Computed values

When a (221)-oriented Nb3Ir surface (#223) is calculated with r2SCAN meta-GGA, the work function Φ is 3.85 eV.
We ran r2SCAN meta-GGA on CaRu2Al2B (#123) and found that its mean atomic volume is 16.2 Å³/atom.
We ran HSE06 hybrid DFT on Ag8Mg3Ga4WF28 (#6) and found that its calculated direct band gap is 1.07 eV.
We ran r2SCAN meta-GGA on ZnAl10O16 (#160) and found that its shear modulus μ is 116 GPa and its Young's modulus is 294 GPa.
We ran r2SCAN+rVV10 on Cu8Ge3 (R-3c) and found that its net magnetic moment μ is 0.00 μB per atom.
When MnTiSe5 (#11) is calculated with r2SCAN+rVV10, the net magnetic moment μ is 0.00 μB per atom.
We ran HSE06 hybrid DFT on α-Li3BN2 and found that its net magnetic moment μ is 0.00 μB per atom.
We ran the study of a defect (r2SCAN, against HSE06's band edges) on a H interstitial in corundum-type Mg4Ta2O9 (#165) and found that its mid-gap defect formation energy in the most favourable chemical-potential limit is 0.94 eV.